Calculated properties

Within PW91, Ni$_2$GeSi [P2$_1$/m] is found to have a density of states N(E) averaged over approximately E$_F$ ± 0.2 eV of 0.279 states/eV per atom.
Within DFT (PBE), the (1 1 0) surface of rock salt hafnium nitride (9.5 Å slab) is found to have a density of states N(E) averaged over approximately E$_F$ ± 0.2 eV of 0.408 states/eV per atom.
Within DFT-LDA, the (0 1 0) surface of Pt$_2$GeSi [P2$_1$/m] (5.5 Å slab) is found to have a density of states N(E) averaged over approximately E$_F$ ± 0.2 eV of 0.473 states/eV per atom.
A (111) slab of tantalum (Ta) (thickness t ≈ 10 Å) was studied in DFT-LDA, where its density of states N(E) averaged over approximately E$_F$ ± 0.2 eV equals 1.152 states/eV per atom.
Within DFT (PBEsol), AuAg [R-3m] is found to have a density of states N(E) averaged over approximately E$_F$ ± 0.2 eV of 0.278 states/eV per atom and a ⟨v$_F$⟩ of 13.59 10⁵ m/s.
Within r2SCAN meta-GGA, Fe3CoPdNi [Cm] is found to have a density of states N(E) averaged over approximately E$_F$ ± 0.2 eV of 0.751 states/eV per atom, a spin polarization near E$_F$ of -66.23 % and a largest local spin magnetic moment μ$_{spin}$ of 3.004 μ_B.
Within r²SCAN+D3(BJ), the (11-20) surface of δ′-NbN [P63/mmc] (9.0 Å film) is found to have a density of states N(E) averaged over approximately E$_F$ ± 0.2 eV of 0.313 states/eV per atom.
Within DFT (PBEsol), the (0 1 0) surface of NiCu$_5$ [C2/m] (3.6 Å slab) (remark: doubtful) is found to have a density of states N(E) averaged over approximately E$_F$ ± 0.2 eV of 0.436 states/eV per atom.